Calculated properties

HSE predicts that the (10-10) face of hexagonal Ga3MnY2 (P6_3/mmc, No. 194) (d_slab = 9.5 Å) has a DOS within ~0.2 eV of EF of 0.280 states/eV per atom, a spin polarisation near the Fermi level of 28.80 % and a highest spin moment of any atom of 4.201 μ_B.
GW (G₀W₀@r2SCAN) gives Cd on the Li site in alpha-lithium oxide (2.5% Cd doping) a theoretical maximum bandgap in the neighbourhood of the Fermi energy of 3.799 eV and a theoretical HOMO-LUMO energy gap ΔEHL of 2.114 eV. Experiment gives undoped Li2O (Fm-3m) a band gap of 8.0 eV (single crystal).
HSE gives a freestanding sheet of orthorhombic AlCrSe3 (Cmc2_1, No. 36) (1 monolayer) an electron affinity (EA) of 4.89 eV.
LDA predicts that a freestanding sheet of trigonal SeTe3Zr2 (P-3m1, No. 164) (1 monolayer) (remark: doubtful: it includes the strain energy of another functional's geometry) has an E_form of -0.90 eV per atom.